Calculated properties

r2SCAN+rVV10 run on Sm3Bi7 [Immm, no. 71], (010) surface plane finished: surface energy = 0.74 J/m²
r2SCAN+rVV10 run on Rb12Th6Se19 [P1, no. 1] finished: density = 5.12 g/cm³, energy above competing phases = 21 meV/atom, cohesive energy = 4.45 eV/atom
r2SCAN+rVV10 run on HgGeSe3 [C2221] finished: volume = 27.6 Å³ per atom
Boltzmann transport at a constant relaxation time (r2SCAN's bands fitted to HSE06's, with spin-orbit coupling) run on tetragonal InTe finished: Seebeck coefficient with 10²⁰ electrons per cm³ at 300 K from the bands alone = -101 μV/K, conductivity mass with 10²⁰ holes per cm³ at 300 K = 0.32 mₑ, Seebeck coefficient with 10²⁰ holes per cm³ at 300 K from the bands alone = 49 μV/K, ratio of the best axis's peak power factor with electrons at 300 K to the worst axis's at that doping = 1.1, ratio of the best axis's peak power factor with holes at 300 K to the worst axis's at that doping = 5.9, complexity factor with 10²⁰ electrons per cm³ at 300 K = 4.9
r2SCAN run on TlLaTeSe [F-43m, no. 216] finished: energy of formation = -1.50 eV per atom
r2SCAN run on tetragonal Ta [P42/mnm, no. 136], (101) surface plane finished: surface energy = 2.72 J/m² [measured: Ta (bcc, Im-3m): mean surface energy = 2.9 J/m² (value for 0 K)]
r2SCAN run on half-Heusler ZrCoSb, (111) surface plane, no spin (remark: may be polar) finished: surface energy = 1.92 J/m²
HSE06 run on CuAs2 [Pca21, no. 29] finished: volume = 19.9 Å³ per atom